Calculations on ZnMoO4 (zinc molybdenum oxide) in C2/m, No. 12 with DFT-r2SCAN yield a wavenumber of the highest-lying longitudinal polar phonon of 1012 1/cm. Calculations on BiMnO(AsO4) in P-1, No. 2 with r2SCAN+U and HSE06 yield a wavenumber of the highest-lying longitudinal polar phonon of 870 1/cm. Calculations on MgCdZn2O4 in I-42m with DFT-r2SCAN yield a wavenumber of the highest-lying longitudinal polar phonon of 610 1/cm. With r2SCAN+U and HSE06, we obtain for CaCrTi(PO4)3 in R3c, No. 161 a wavenumber of the highest-lying longitudinal polar phonon of 1269 1/cm. With r2SCAN and r2SCAN+rVV10, we obtain for Cs2HgO2 in I4/mmm, No. 139 a wavenumber of the highest-lying longitudinal polar phonon of 686 1/cm. With r2SCAN+U and HSE06, we obtain for BaV2O5 in Pmmn a wavenumber of the highest-lying longitudinal polar phonon of 1006 1/cm. With PBEsol+U, we obtain for Sr7CaRh2O12 in R32 a wavenumber of the highest-lying longitudinal polar phonon of 565 1/cm. With r2SCAN and r2SCAN+rVV10, we obtain for AsS2 in P-1, No. 2 a wavenumber of the highest-lying longitudinal polar phonon of 398 1/cm. With r2SCAN and r2SCAN+rVV10, we obtain for ZnSiSb2 in I-42d, No. 122 a wavenumber of the highest-lying longitudinal polar phonon of 348 1/cm. With r2SCAN and HSE06, we obtain for PdSb2O6 in P-31m, No. 162 a wavenumber of the highest-lying longitudinal polar phonon of 695 1/cm. With DFT-r2SCAN, we obtain for SrO3 in Aea2, No. 41 a wavenumber of the highest-lying longitudinal polar phonon of 917 1/cm. With DFT-r2SCAN, we obtain for LiTl3Mo2O8 in P6_3mc, No. 186 a wavenumber of the highest-lying longitudinal polar phonon of 979 1/cm. Calculations on CuBC4N4 (copper(I) tetracyanoborate) in P-43m, No. 215 with DFT-r2SCAN yield a wavenumber of the highest-lying longitudinal polar phonon of 2291 1/cm. With r2SCAN+rVV10 and HSE06, we obtain for NpO2F2 (neptunyl difluoride) in R-3m, No. 166 a wavenumber of the highest-lying longitudinal polar phonon of 1071 1/cm. Calculations on Mg3CdTe4 in P-43m, No. 215 with r2SCAN and r2SCAN+rVV10 yield a wavenumber of the highest-lying longitudinal polar phonon of 287 1/cm. With r2SCAN and r2SCAN+rVV10, we obtain for HfTiS4 in C2/m a wavenumber of the highest-lying longitudinal polar phonon of 363 1/cm. With r2SCAN and r2SCAN+rVV10, we obtain for SnS2 (stannic sulfide) in R-3m, No. 166 a wavenumber of the highest-lying longitudinal polar phonon of 360 1/cm. With r2SCAN and r2SCAN+rVV10, we obtain for ZnGaAlTe3Se in P1, No. 1 a wavenumber of the highest-lying longitudinal polar phonon of 356 1/cm. With r2SCAN and HSE06, we obtain for MnInAlS4 in I-4 a wavenumber of the highest-lying longitudinal polar phonon of 464 1/cm. Calculations on Ca3GaAs3 in Pnma, No. 62 with DFT-r2SCAN yield a wavenumber of the highest-lying longitudinal polar phonon of 267 1/cm. With DFT-r2SCAN, we obtain for BaGa2O3S in Imm2, No. 44 a wavenumber of the highest-lying longitudinal polar phonon of 809 1/cm. With r2SCAN and HSE06, we obtain for ZnMnGa4S8 in C2, No. 5 a wavenumber of the highest-lying longitudinal polar phonon of 393 1/cm. Calculations on LaCuO3 in Pbcm, No. 57 with DFT-r2SCAN yield a wavenumber of the highest-lying longitudinal polar phonon of 680 1/cm. With r2SCAN and r2SCAN+rVV10, we obtain for Ca3Te2S in P-3m1 a wavenumber of the highest-lying longitudinal polar phonon of 287 1/cm.